First-principles data

Crystal & Case & Theory & Remark & Result \\
\hline
amorphous WO$_{3}$ with an OH density of 4.1 nm⁻², as a model of native W oxide & HfCl4 adsorbed on a full inhibitor layer of 3-hexyne (bound by hexyne + H* → C6H11*; 2.7 per nm²), less one molecule per cell,, surface cell area 1.46 nm², p = 10 Pa & transition-state theory on r²SCAN+rVV10 & not checked against measurements; one patch of a glass that a learned potential made; the adsorbed precursor has a lower state, perhaps behind a barrier; with estimated vibrations & log₁₀ of the equilibrium fractional surface coverage of the undissociated molecule at 250 °C, reactions excluded -3.3 \\
clean ruthenium (0001) surface & tetrakis(dimethylamido)hafnium adsorbed on a full inhibitor layer of CF3C2H4SH (bound by CF3C2H4SH → C3H4SF3* + ½ H2; 5.7 per nm²), surface cell area 1.57 nm², p = 10 Pa & transition-state theory on optB88-vdW//r²SCAN+rVV10 & not checked against measurements; with estimated vibrations & log₁₀ of the equilibrium fractional surface coverage of the undissociated molecule at 250 °C, reactions excluded -9.1 \\
NH$_{2}$/H-terminated Si(100)-(2×1) (one of each per dimer, all NH$_{2}$ on the same side of the dimer row) & HfCl4 adsorbed, surface cell area 1.18 nm², p = 10 Pa & transition-state theory on r²SCAN+rVV10 & not checked against measurements & log₁₀ of the equilibrium fractional surface coverage of the undissociated molecule at 250 °C, reactions excluded 0.0 \\
TiN (100), bare & MoO2Cl2 adsorbed on a full inhibitor layer of butanethiol (bound by BuSH → C4H9S* + ½ H2; 5.6 per nm²), surface cell area 1.78 nm², p = 10 Pa & transition-state theory on optB88-vdW//r²SCAN+rVV10 & not checked against measurements; the reference layer relaxed to a lower form; with estimated vibrations & log₁₀ of the equilibrium fractional surface coverage of the undissociated molecule at 400 °C, reactions excluded -10.0 \\
amorphous HfO$_{2}$ at an OH density of 6.7 per nm² on which Ru(cymene)(chd) has bound as O-Ru(cymene)(chd·H)* by taking H from a surface O-H* & H2 adsorbed, surface cell area 1.19 nm², p = 10 Pa & transition-state theory on r²SCAN+rVV10 & not checked against measurements; one patch of a glass that a learned potential made & log₁₀ of the equilibrium fractional surface coverage of the undissociated molecule at 250 °C, reactions excluded -7.9 \\
OH-terminated wz-CoO(0001), 5.7 bridge-bonded OH per nm², a model for cobalt's native oxide & tetrakis(dimethylamido)hafnium adsorbed on a full inhibitor layer of ethanol (bound by EtOH + OH* → C2H5O* + H2O; 5.7 per nm²), surface cell area 1.40 nm², p = 10 Pa & transition-state theory on HSE06-D3(BJ)//r²SCAN+rVV10 & not checked against measurements; with estimated vibrations & log₁₀ of the equilibrium fractional surface coverage of the undissociated molecule at 250 °C, reactions excluded -9.5 \\
bare Mo(110) & MoO2Cl2 adsorbed on a full inhibitor layer of benzenethiol (bound by PhSH → C6H5S* + ½ H2; 2.0 per nm²), 1.54 nm² cell, gas at 10 Pa & transition-state theory on r²SCAN+rVV10 & not checked against measurements; the inhibitors move aside, over an unknown barrier; with estimated vibrations & log₁₀ of the equilibrium fractional surface coverage of the undissociated molecule at 400 °C, reactions excluded 0.0 \\
clean copper (111) surface & bis(cyclopentadienyl)dimethylhafnium adsorbed on a full inhibitor layer of pyridine (bound by pyridine → C5H4N* + ½ H2; 4.7 per nm²), less one molecule per cell,, surface cell area 1.48 nm², p = 10 Pa & transition-state theory on r²SCAN+rVV10 & not checked against measurements; with estimated vibrations & log₁₀ of the equilibrium fractional surface coverage of the undissociated molecule at 250 °C, reactions excluded -7.8 \\
bare W(110) & HfCl4 adsorbed on a full inhibitor layer of FC6H4NH2 (bound by FC6H4NH2 → C6H5NF* + ½ H2; 2.7 per nm²), less one molecule per cell,, 1.48 nm² cell, gas at 10 Pa & transition-state theory on r²SCAN+rVV10 & not checked against measurements; with estimated vibrations & log₁₀ of the equilibrium fractional surface coverage of the undissociated molecule at 250 °C, reactions excluded 0.0 \\
bare tetragonal W2N(001), of the β-Mo2N type & tricarbonyl(trimethylenemethane)ruthenium adsorbed, 1.46 nm² cell, gas at 10 Pa & transition-state theory on optB88-vdW//r²SCAN+rVV10 & not checked against measurements; its electronic state is in doubt; the adsorbed molecule has a nearly broken bond; the slab has a lower form & log₁₀ of the equilibrium fractional surface coverage of the undissociated molecule at 250 °C, reactions excluded 0.0 \\
hydroxylated wurtzite ZnO(0001), with 5.6 bridging OH per nm² & tricarbonyl(2,3-dimethylbutadiene)ruthenium adsorbed, 1.08 nm² cell, gas at 10 Pa & transition-state theory on ωB97M-V//r²SCAN+rVV10 & not checked against measurements; a lower, reacted state exists; the polar slab has an unscreened field & log₁₀ of the equilibrium fractional surface coverage of the undissociated molecule at 250 °C, reactions excluded -6.7 \\
clean NiSi(010) (Pnma setting, b the shortest axis) & tetrakis(dimethylamido)hafnium adsorbed on a full inhibitor layer of butanethiol (bound by BuSH → C4H9S* + H*; 4.4 per nm²), less one molecule per cell,, surface cell area 1.13 nm², p = 10 Pa & transition-state theory on optB88-vdW//r²SCAN+rVV10 & not checked against measurements; crowded by its periodic images; the reference layer relaxed to a lower form; the slab has a lower form; with estimated vibrations & log₁₀ of the equilibrium fractional surface coverage of the undissociated molecule at 250 °C, reactions excluded -7.8 \\
O-Mo(NtBu)2(NMe2)* on amorphous Ta$_{2}$O$_{5}$ (4.7 OH nm⁻²) formed from (tBuN)2(NMe2)2Mo and O-H* by HNMe2 elimination & H2 adsorbed, surface cell area 1.27 nm², p = 10 Pa & transition-state theory on optB88-vdW//r²SCAN+rVV10 & not checked against measurements; one patch of a glass that a learned potential made; the reference surface relaxed to a lower form; the slab has a lower form & log₁₀ of the equilibrium fractional surface coverage of the undissociated molecule at 250 °C, reactions excluded -7.7 \\
hydrogen-passivated Si$_{0.5}$Ge$_{0.5}$(100)-(2×1) surface with a single H on every dimer atom & (cyclopentadienyl)tris(dimethylamido)hafnium adsorbed, surface cell area 1.22 nm², p = 10 Pa & transition-state theory on r²SCAN+rVV10 & not checked against measurements; one random arrangement of the alloy & log₁₀ of the equilibrium fractional surface coverage of the undissociated molecule at 250 °C, reactions excluded -9.4 \\
clean platinum (111) surface & tricarbonyl(trimethylenemethane)ruthenium adsorbed on a full inhibitor layer of butylphosphonic acid (bound by BuPO3H2 → PC4H10O3* + ½ H2; 4.8 per nm²), surface cell area 1.67 nm², p = 10 Pa & transition-state theory on r²SCAN+rVV10 & not checked against measurements; with estimated vibrations & log₁₀ of the equilibrium fractional surface coverage of the undissociated molecule at 250 °C, reactions excluded -10.9 \\
bare cubic TaN(100), distorted & HfCl4 adsorbed on a full inhibitor layer of (dimethylamino)trimethylsilane (bound by SiMe3(NMe2) → SiC5H14N* + ½ H2; 1.9 per nm²), less one molecule per cell,, surface cell area 1.54 nm², p = 10 Pa & transition-state theory on r²SCAN+rVV10 & not checked against measurements; its electronic state is in doubt; the ideal slab's distortion is peculiar to this cell; with estimated vibrations & log₁₀ of the equilibrium fractional surface coverage of the undissociated molecule at 250 °C, reactions excluded 0.0 \\
β-Si3N4(0001) with 6.0 OH and 6.0 NH per nm², carrying the product of O-H* + RuCpEt(CO)2 → O-Ru(C5H5)(CO)2* + C2H6 & H2 adsorbed, surface cell area 1.50 nm², p = 10 Pa & transition-state theory on ωB97M-V//r²SCAN+rVV10 & not checked against measurements; the slab has a lower form & log₁₀ of the equilibrium fractional surface coverage of the undissociated molecule at 250 °C, reactions excluded -7.6 \\
amorphous SiO$_{2}$ with 4.1 OH/nm² & (cyclopentadienyl)tris(dimethylamido)zirconium adsorbed on a full inhibitor layer of (dimethylamino)trimethylsilane (bound by SiMe3(NMe2) + H* → SiC3H9* + C2H7N; 2.8 per nm²), less one molecule per cell,, surface cell area 1.45 nm², p = 10 Pa & transition-state theory on rev-vdW-DF2//r²SCAN+rVV10 & not checked against measurements; one patch of a glass that a learned potential made; the slab has a lower form; with estimated vibrations & log₁₀ of the equilibrium fractional surface coverage of the undissociated molecule at 250 °C, reactions excluded -9.3 \\
clean iridium (111) surface & tricarbonyl(trimethylenemethane)ruthenium adsorbed on a full inhibitor layer of aniline (bound by aniline → aniline*; 1.3 per nm²), surface cell area 1.59 nm², p = 10 Pa & transition-state theory on rev-vdW-DF2//r²SCAN+rVV10 & not checked against measurements; with estimated vibrations & log₁₀ of the equilibrium fractional surface coverage of the undissociated molecule at 250 °C, reactions excluded -7.8 \\
amorphous MoO3 with 4.1 OH per nm² (a model of molybdenum's native oxide), carrying the product of O-H* + Ru(C6H6)(chd) → O-Ru(C6H6)(chd·H)* & H2 adsorbed, surface cell area 1.46 nm², p = 10 Pa & transition-state theory on rev-vdW-DF2//r²SCAN+rVV10 & not checked against measurements; one patch of a glass that a learned potential made; the precursor's own reaction is doubtful & log₁₀ of the equilibrium fractional surface coverage of the undissociated molecule at 250 °C, reactions excluded -8.1 \\
amorphous Al$_{2}$O$_{3}$ with 7.2 OH/nm² & MoO2Cl2 adsorbed on a full inhibitor layer of pinacolborane (bound by HBpin + H* → BC6H12O2* + H2; 2.7 per nm²), less one molecule per cell,, surface cell area 1.11 nm², p = 10 Pa & transition-state theory on r²SCAN+rVV10 & not checked against measurements; one patch of a glass that a learned potential made; the slab has a lower form; with estimated vibrations & log₁₀ of the equilibrium fractional surface coverage of the undissociated molecule at 400 °C, reactions excluded -3.3 \\
TiC (100), bare & tricarbonyl(trimethylenemethane)ruthenium adsorbed, surface cell area 1.21 nm², p = 10 Pa & transition-state theory on rev-vdW-DF2//r²SCAN+rVV10 & not checked against measurements; a lower, reacted state exists & log₁₀ of the equilibrium fractional surface coverage of the undissociated molecule at 250 °C, reactions excluded -2.8 \\
amorphous Si$_{2}$N$_{2}$O surface model with NH$_{2}$, OH and NH groups at respective areal densities of 1.7, 3.4 and 3.4 nm⁻² & tricarbonyl(2,3-dimethylbutadiene)ruthenium adsorbed, surface cell area 1.18 nm², p = 10 Pa & transition-state theory on ωB97M-V//r²SCAN+rVV10 & not checked against measurements; one patch of a glass that a learned potential made; the slab has a lower form & log₁₀ of the equilibrium fractional surface coverage of the undissociated molecule at 250 °C, reactions excluded -7.0 \\